monoclinic Na₂MgSn₂S₆ (sodium magnesium tin sulfide) (C2/m) by r²SCAN+rVV10 => K_0 43 GPa
tetragonal Ti₃Sb (titanium antimonide) (I4/mcm) by r²SCAN => K_0 113 GPa
YBi2O4Br (P4/mmm) by r²SCAN+rVV10 => K_0 79 GPa
orthorhombic Ca₂BiO₂(AsO₄) (Cmc2₁) by r²SCAN+rVV10 => K_0 79 GPa